{"formula": "monoclinic ordered Sn₀.₅Si₂.₅N₄", "sg": "Pm, No. 6", "case": "nitrogen-site selenium (site 6 of 8), 1 out of 16", "xc": "r2SCAN", "net spin magnetic moment per cell [μ_B]": 0.999, "largest on-site spin moment [μ_B]": 0.289}
{"formula": "tetragonal ordered BaZr₀.₅Ti₀.₅O₃", "sg": "P4mm, No. 99", "case": "oxygen-site arsenic (next to 1 Ti), 1 out of 24", "xc": "LDA", "net spin magnetic moment per cell [μ_B]": 1, "largest on-site spin moment [μ_B]": 0.318}
{"formula": "rhombohedral Ni₂Cu₃", "sg": "R3̄m, No. 166", "case": "nickel-site platinum, doped with 25% platinum", "xc": "LDA", "remark": "doubtful", "net spin magnetic moment per cell [μ_B]": 0.003, "largest on-site spin moment [μ_B]": 0.002}
{"formula": "orthorhombic ordered W₀.₇₅Mo₀.₂₅SSe", "sg": "Pmm2, No. 25", "case": "neutral tungsten vacancy (site 1 of 3), 24-atom host supercell", "xc": "PBE+D3(BJ)", "remark": "doubtful: the moment doesn't fit the electron count, so bands are partly filled on this k-mesh", "net spin magnetic moment per cell [μ_B]": 0.720, "largest on-site spin moment [μ_B]": 0.118}
{"formula": "rhombohedral Li₂TaSbO₆", "sg": "R3, No. 146", "case": "neutral antimony vacancy, 40-atom host supercell", "xc": "PBEsol", "net spin magnetic moment per cell [μ_B]": 5, "largest on-site spin moment [μ_B]": 0.801}
{"formula": "rhombohedral ordered Ga₀.₂₅Al₀.₇₅As", "sg": "R3m, No. 160", "case": "aluminum-site cadmium (site 3 of 3), 1 out of 12", "xc": "LDA", "remark": "doubtful", "net spin magnetic moment per cell [μ_B]": 0.383, "largest on-site spin moment [μ_B]": 0.037}
{"formula": "trigonal MgSiN₂", "sg": "P3m1, No. 156", "case": "nitrogen-site carbon (4-fold site), 1 out of 18", "xc": "SCAN", "net spin magnetic moment per cell [μ_B]": 1, "largest on-site spin moment [μ_B]": 0.365}
{"formula": "cubic ordered BeSe₀.₇₅S₀.₂₅", "sg": "P4̄3m, No. 215", "case": "neutral beryllium vacancy, 64-atom host supercell", "xc": "PBE", "remark": "doubtful: the moment doesn't fit the electron count, so bands are partly filled on this k-mesh", "net spin magnetic moment per cell [μ_B]": 1.494, "largest on-site spin moment [μ_B]": 0.134}
{"formula": "trigonal PbGeC₂", "sg": "P3m1, No. 156", "case": "neutral germanium vacancy (site 2 of 2), 32-atom host supercell", "xc": "r2SCAN", "remark": "doubtful: the moment doesn't fit the electron count, so bands are partly filled on this k-mesh", "net spin magnetic moment per cell [μ_B]": 0.763, "largest on-site spin moment [μ_B]": 0.119}
{"formula": "MgZnO2", "sg": "P-6m2", "case": "N substituting for O (next to 3 Mg and 2 Zn), 25% N", "xc": "revPBE", "remark": "doubtful: the moment doesn't fit the electron count, so bands are partly filled on this k-mesh", "net spin magnetic moment per cell [μ_B]": 0.885, "largest on-site spin moment [μ_B]": 0.406}
{"formula": "trigonal ordered In₀.₅Ga₀.₅As", "sg": "P3m1, No. 156", "case": "neutral antisite arsenic on the indium sublattice, 36-atom host supercell", "xc": "r2SCAN", "remark": "doubtful", "net spin magnetic moment per cell [μ_B]": 0.250, "largest on-site spin moment [μ_B]": 0.048}
{"formula": "tetragonal KAgTe", "sg": "P4/nmm, No. 129", "case": "neutral antisite tellurium on the silver sublattice, 24-atom host supercell", "xc": "PBEsol", "remark": "doubtful", "net spin magnetic moment per cell [μ_B]": 0.326, "largest on-site spin moment [μ_B]": 0.060}
{"formula": "B5NP4", "sg": "Cm", "case": "neutral B vacancy (site 1 of 5), 30-atom cell", "xc": "PBE+D3(BJ)", "remark": "doubtful", "net spin magnetic moment per cell [μ_B]": 0.029, "largest on-site spin moment [μ_B]": 0.008}
{"formula": "monoclinic MnZnS₂", "sg": "Cm, No. 8", "case": "neutral zinc vacancy, 32-atom host supercell", "xc": "PBE", "remark": "doubtful", "net spin magnetic moment per cell [μ_B]": 0.198, "largest on-site spin moment [μ_B]": 3.897}
{"formula": "zinc-blende GeC", "sg": "F-43m", "case": "neutral Li interstitial, 32-atom cell", "xc": "r2SCAN", "remark": "doubtful", "net spin magnetic moment per cell [μ_B]": 0.314, "largest on-site spin moment [μ_B]": 0.007}
{"formula": "trigonal Al₆P₅As", "sg": "P3m1, No. 156", "case": "neutral aluminum vacancy (site 5 of 6), 36-atom host supercell", "xc": "PBEsol", "remark": "doubtful: the moment doesn't fit the electron count, so bands are partly filled on this k-mesh", "net spin magnetic moment per cell [μ_B]": 1.497, "largest on-site spin moment [μ_B]": 0.141}